Simulation summary

Formula, Space group, Theory, Largest lasting moment of a d shell in the paramagnet [μB], Largest instantaneous moment of a d shell [μB]
cubic Pd2CuAs, Fm-3m, PBEsol+DMFT, 0.014, 0.707